Calculated properties

HSE06 ΔSCF on r2SCAN+rVV10 geometries run on clean Ge(100)-p(2×2) surface with asymmetric dimers, surface Ge atom (bonded to H and 3 Ge; 0.7 Å below the adsorbate-free surface's top heavy atom) beside reacted B2H6 (rearranged), coverage 0.78 per nm² (remark: its lab check passed, but had no case like this; a 3p hole stands in for the 3d one; other products may be lower) finished: Ge 3d5/2 binding energy (referenced to the vacuum level of the adsorbate-free surface, calibrated to one measured line) = 34.19 eV, Ge 3d5/2 core-level shift with respect to the substrate line = 0.37 eV